We ran GGA-PBEsol on Ga₄AlP₂As₃ in Imm2 (remark: without LO-TO splitting) and found that its top optical phonon is 418 cm⁻¹.